DFT results

- •As(Ga2As) dangling bond near the Al<sub>2</sub>O<sub>3</sub>/GaAs(001) interface with As termination, 1.6 Å into the GaAs from interface 2, the lower As-terminated (001) face of GaAs against Al2O3, total charge 0, reaction: As• + NH3 → As-NH2 + H: LC-ωPBE (remark: one path at one site in one model; the released atom ends up bonded, not free; an end point may not be fully relaxed; the path dips below its start; the reactants have a lower arrangement; not checked against measurements) reaction energy (negative = exothermic) -0.75 eV
- a Ga dangling bond (backed by three N) near the interface of SiO2 on the polar faces of GaN, 0.7 Å into the GaN from interface 1, the Ga face, (0001), of GaN against SiO2, total charge 0, reaction: among the atoms of Ga-H + H′2, a step that breaks Ga-O, Ga-H and H-H and forms Ga-H and H-H: HSE06 hybrid DFT (remark: one path at one site in one model; the products have a lower arrangement; not checked against measurements) reaction energy (negative = exothermic) 0.57 eV
- a Ga dangling bond (backed by two As and one O) near the interface of Al2O3 on cation-terminated In0.5Ga0.5As(001), 0.5 Å into the In0.5Ga0.5As from interface 2, the lower cation-terminated (001) face of In0.5Ga0.5As against Al2O3, total charge 0, reaction: Ga-F + H2O → Ga-OH + HF: r2SCAN+rVV10 (remark: one path at one site in one model; an end point may not be fully relaxed; the path dips below its start; the path dips below its end; not checked against measurements) reaction energy (negative = exothermic) -0.14 eV
- regular Hf-O bond near the interface of HfO<sub>2</sub> on GaAs(110), 1.8 Å into the amorphous HfO2 from interface 1, the upper (110) face of GaAs against HfO2, total charge 0, reaction: Hf-O + H2 → Hf-H + H-O: HSE06 hybrid DFT (remark: one path at one site in one model; the reactants have a lower arrangement; the products have a lower arrangement; not checked against measurements) reaction energy (negative = exothermic) 0.69 eV
- an O vacancy near the interface of HfO2/SiO2 on Si0.75Ge0.25(001) strained to Si, 2.6 Å into the amorphous SiO2 from interface 1, the upper (001) face of Si0.75Ge0.25 against SiO2, total charge 0, reaction: among the atoms of Si-Si + a free H atom, a step that breaks Si-H and forms Si-Si and Si-H: HSE06 hybrid DFT (remark: one path at one site in one model; the start was held apart, and is no minimum; not checked against measurements) reaction energy (negative = exothermic) -2.22 eV
- missing oxygen atom near the interface of o-HfO<sub>2</sub>(100) on a-SiO<sub>2</sub>, 3.0 Å into the orthorhombic HfO2 from interface 1, total charge 0, reaction: among the atoms of the O vacancy + H2, a step that breaks Hf-H and forms Hf-H and Hf-H: r2SCAN meta-GGA (remark: one path at one site in one model; the start was held apart, and is no minimum; not checked against measurements) reaction energy (negative = exothermic) -0.58 eV
- vacant O site near the interface of SiO<sub>2</sub> on 4H-SiC (0001) and (000-1), 3.5 Å into the amorphous SiO2 from interface 1, the Si face, (0001), of 4H-SiC against SiO2, total charge 0, reaction: Si-Si + a free H atom → Si• + H-Si, or a bridge of H: RPBE (remark: one path at one site in one model; the start is hardly a minimum; the reactants have a lower arrangement; the products have a lower arrangement; not checked against measurements) reaction energy (negative = exothermic) -1.87 eV
- O vacancy near the amorphous La<sub>2</sub>O<sub>3</sub>/amorphous SiO<sub>2</sub> interface, 0.3 Å into the amorphous SiO2 from interface 1, total charge +2, reaction: H in the O vacancy + H on a nearby anion → the vacancy + H2: HSE06 hybrid DFT (remark: one path at one site in one model; the end was held apart, and is no minimum; the H2 is bound to the site; the reactants have a lower arrangement; not checked against measurements) reaction energy (negative = exothermic) 1.86 eV
- a Ge dangling bond (backed by three Si) near the interface of SiO2 on relaxed Si0.75Ge0.25(001), 0.5 Å into the Si0.75Ge0.25 from interface 2, total charge 0, reaction: Ge-H → bare Ge + H in a nearby bond: r2SCAN meta-GGA (remark: one path at one site in one model; the products have a lower arrangement; the same calculation in HSE06 missed its lab check) reaction energy (negative = exothermic) 1.95 eV
- a Si dangling bond (backed by two O and one Si) near the interface of SiO2 on Si(110), 1.4 Å into the amorphous SiO2 from interface 1, total charge 0, reaction: among the atoms of Si• + H2S, a step that breaks S-H and forms Si-H: LC-ωPBE (remark: one path at one site in one model; the reactants have a lower arrangement; the products have a lower arrangement; not checked against measurements) reaction energy (negative = exothermic) -0.25 eV